Computed values

1. antiparallel bilayer of GaSe-type AlSe with its upper layer shifted 7/12 of the cell's long diagonal from AbbA AccA stacking, sites lettered from the bottom, anions in capitals, AbbA BaaB is at 1/3: r²SCAN+rVV10 (remark: not checked against measurements) energy relative to AbbA BaaB stacking 9.17 meV per unit cell, interlayer spacing between the facing atomic planes 3.423 Å
2. bilayer of GaSe-type GaInTe2 (Te-Ga-In-Te from the bottom) in AbbA CbbC stacking, stacking sequence read from the bottom up, capital letters denote anions: r²SCAN+rVV10 (remark: not checked against measurements) energy relative to AbbA BaaB stacking 1.18 meV per unit cell, electrostatic potential step (vacuum above minus below) -253.7 mV, electron transfer from the lower layer to the upper 0.23 ×10¹² cm⁻²
3. antiparallel bilayer of GaSe-type AlSe on GaSe midway between AbbA BaaB and AbbA CbbC stacking, bottom-up stacking notation, uppercase anions, strained into a commensurate 1×1 cell: rev-vdW-DF2 (remark: not checked against measurements; sensitive to the choice of valence shells) energy relative to AbbA BaaB stacking 12.80 meV per unit cell, interlayer spacing between the facing atomic planes 3.365 Å
4. a bilayer of GaSe-type In2SSe (S-In-In-Se from the bottom) in AbbA AccA stacking, sites lettered from the bottom, anions in capitals: HSE06-D3(BJ) on r²SCAN+rVV10 geometries (remark: not checked against measurements; sensitive to the layer spacing, which this method didn't relax) energy relative to AbbA BaaB stacking 124.20 meV per unit cell
5. bilayer of GaSe-type GaInS2 (S-In-Ga-S from the bottom) on GaSe in AbbA CbbC stacking, bottom-up stacking notation, uppercase anions, strained into a commensurate 1×1 cell: rev-vdW-DF2 (remark: not checked against measurements; sensitive to the choice of valence shells) energy relative to AbbA BaaB stacking -1.06 meV per unit cell, interlayer spacing between the facing atomic planes 3.074 Å
6. a bilayer of GaSe-type Ga2SeTe (Se-Ga-Ga-Te from the bottom) with its upper layer shifted 5/12 of the cell's long diagonal from AbbA AccA stacking, sites lettered from the bottom, anions in capitals, AbbA BaaB is at 1/3: r²SCAN+rVV10 (remark: not checked against measurements) energy relative to AbbA BaaB stacking 8.54 meV per unit cell, interlayer spacing between the facing atomic planes 3.510 Å, electrostatic potential step (vacuum above minus below) 688.4 mV
7. a bilayer of GaSe-type Ga2SSe (Se-Ga-Ga-S from the bottom) on GaSe-type Ga2SSe (S-Ga-Ga-Se from the bottom) with its upper layer shifted 7/12 of the cell's long diagonal from AbbA AccA stacking, sites lettered from the bottom, anions in capitals, AbbA BaaB is at 1/3: r²SCAN+rVV10 (remark: not checked against measurements) energy relative to AbbA BaaB stacking 11.02 meV per unit cell, interlayer spacing between the facing atomic planes 3.412 Å
8. bilayer of GaSe-type GaInS2 (S-In-Ga-S from the bottom) on GaSe-type GaInS2 (S-Ga-In-S from the bottom) with its upper layer shifted 7/12 of the cell's long diagonal from AbbA AccA stacking, sites lettered from the bottom, anions in capitals, AbbA BaaB is at 1/3: r²SCAN+rVV10 (remark: not checked against measurements) energy relative to AbbA BaaB stacking 12.85 meV per unit cell, interlayer spacing between the facing atomic planes 3.153 Å